Task: estimate the HSE06@PBE result for a two-dimensional (2D) nanosheet of gallium telluride (under an in-plane biaxial strain of +1%).
Answer: ionization energy 5.62 eV

Task: estimate the DFT-PBE result for a two-dimensional (2D) nanosheet of Bi2ScSbTe6 (remark: doubtful).
Answer: ionization energy 4.97 eV

Task: estimate the DFT-PBE result for a sheet of In2SeS (+1.2% biaxial strain in its plane) (remark: doubtful).
Answer: ionization energy 6.35 eV

Q: What does DFT-PBEsol give for a two-dimensional (2D) nanosheet of SnSSe (remark: doubtful)?
A: The ionization energy is 6.00 eV.